Task: estimate the binary-encounter-Bethe (BEB) theory on Hartree-Fock orbitals with an ωB97M-V threshold result for gaseous MoCl3Br2 (name: dibromotrichloromolybdenum) (remark: not checked against measurements; its ionization threshold is unsure; Hartree-Fock's electronic state may differ from DFT's).
Answer: maximum of the total ionization cross section σ_ion(E) for electron collisions 20.1 Å² and incident electron energy at maximum ionization cross section 70 eV

Q: What does binary-encounter-Bethe (BEB) theory on Hartree-Fock orbitals with an ωB97M-V threshold give for gaseous MoCp(OMe)2 (name: (cyclopentadienyl)dimethoxomolybdenum) (remark: not checked against measurements; its ionization threshold is unsure; Hartree-Fock's electronic state may differ from DFT's)?
A: The maximum of the total ionization cross section σ_ion(E) for electron collisions is 24.2 Å² and the incident electron energy at maximum ionization cross section is 78 eV.

Q: What does binary-encounter-Bethe (BEB) theory on Hartree-Fock orbitals with an ωB97M-V threshold give for gaseous AlMe(hfac) (name: (hexafluoroacetylacetonato)(methyl)aluminium) (remark: not checked against measurements)?
A: The maximum of the total ionization cross section σ_ion(E) for electron collisions is 20.0 Å² and the incident electron energy at maximum ionization cross section is 102 eV.

Task: estimate the binary-encounter-Bethe (BEB) theory on Hartree-Fock orbitals with an ωB97M-V threshold result for gaseous PMe2 (name: dimethylphosphorus) (remark: not checked against measurements).
Answer: maximum of the total ionization cross section σ_ion(E) for electron collisions 9.75 Å² and incident electron energy at maximum ionization cross section 66 eV

Task: estimate the binary-encounter-Bethe (BEB) theory on Hartree-Fock orbitals with an ωB97M-V threshold result for gaseous NCl3 (name: nitrogen trichloride) (remark: not checked against measurements).
Answer: maximum of the total ionization cross section σ_ion(E) for electron collisions 10.6 Å² and incident electron energy at maximum ionization cross section 75 eV

Task: estimate the binary-encounter-Bethe (BEB) theory on Hartree-Fock orbitals with an ωB97M-V threshold result for gaseous MgH(NEtMe) (name: (ethylmethylamido)hydridomagnesium) (remark: not checked against measurements).
Answer: maximum of the total ionization cross section σ_ion(E) for electron collisions 14.0 Å² and incident electron energy at maximum ionization cross section 68 eV

Q: What does binary-encounter-Bethe (BEB) theory on Hartree-Fock orbitals with an ωB97M-V threshold give for gaseous Zn(NH2) (name: amidozinc) (remark: not checked against measurements)?
A: The maximum of the total ionization cross section σ_ion(E) for electron collisions is 5.83 Å² and the incident electron energy at maximum ionization cross section is 76 eV.

Q: What does binary-encounter-Bethe (BEB) theory on Hartree-Fock orbitals with an ωB97M-V threshold give for gaseous SiF(NMe2)3 (name: tris(dimethylamino)fluorosilane) (remark: not checked against measurements)?
A: The maximum of the total ionization cross section σ_ion(E) for electron collisions is 26.7 Å² and the incident electron energy at maximum ionization cross section is 78 eV.

Q: What does binary-encounter-Bethe (BEB) theory on Hartree-Fock orbitals with an ωB97M-V threshold give for gaseous ZnEt(NEtMe) (name: ethyl(ethylmethylamido)zinc) (remark: not checked against measurements)?
A: The maximum of the total ionization cross section σ_ion(E) for electron collisions is 19.0 Å² and the incident electron energy at maximum ionization cross section is 76 eV.

Q: What does binary-encounter-Bethe (BEB) theory on Hartree-Fock orbitals with an ωB97M-V threshold give for gaseous InH2(PH3) (name: dihydrido(phosphine)indium) (remark: not checked against measurements)?
A: The maximum of the total ionization cross section σ_ion(E) for electron collisions is 10.1 Å² and the incident electron energy at maximum ionization cross section is 62 eV.

Task: estimate the binary-encounter-Bethe (BEB) theory on Hartree-Fock orbitals with an ωB97M-V threshold result for gaseous HfCl3Br (name: bromotrichlorohafnium) (remark: not checked against measurements; Hartree-Fock's electronic state may differ from DFT's).
Answer: maximum of the total ionization cross section σ_ion(E) for electron collisions 16.0 Å² and incident electron energy at maximum ionization cross section 70 eV

Q: What does binary-encounter-Bethe (BEB) theory on Hartree-Fock orbitals with an ωB97M-V threshold give for gaseous In(CF3)3 (name: tris(trifluoromethyl)indium) (remark: not checked against measurements)?
A: The maximum of the total ionization cross section σ_ion(E) for electron collisions is 15.6 Å² and the incident electron energy at maximum ionization cross section is 124 eV.

Task: estimate the binary-encounter-Bethe (BEB) theory on Hartree-Fock orbitals with an ωB97M-V threshold result for gaseous Fe(CO)3(OH2) (name: aquatricarbonyliron) (remark: not checked against measurements; Hartree-Fock's electronic state may differ from DFT's).
Answer: maximum of the total ionization cross section σ_ion(E) for electron collisions 13.1 Å² and incident electron energy at maximum ionization cross section 99 eV

Task: estimate the binary-encounter-Bethe (BEB) theory on Hartree-Fock orbitals with an ωB97M-V threshold result for gaseous SnH2(py) (name: dihydrido(pyridine)tin) (remark: not checked against measurements).
Answer: maximum of the total ionization cross section σ_ion(E) for electron collisions 17.2 Å² and incident electron energy at maximum ionization cross section 65 eV

Q: What does binary-encounter-Bethe (BEB) theory on Hartree-Fock orbitals with an ωB97M-V threshold give for gaseous CaH (name: calcium monohydride) (remark: not checked against measurements)?
A: The maximum of the total ionization cross section σ_ion(E) for electron collisions is 6.83 Å² and the incident electron energy at maximum ionization cross section is 30 eV.

Q: What does binary-encounter-Bethe (BEB) theory on Hartree-Fock orbitals with an ωB97M-V threshold give for gaseous NMe3 (name: trimethylamine)?
A: The maximum of the total ionization cross section σ_ion(E) for electron collisions is 10.8 Å².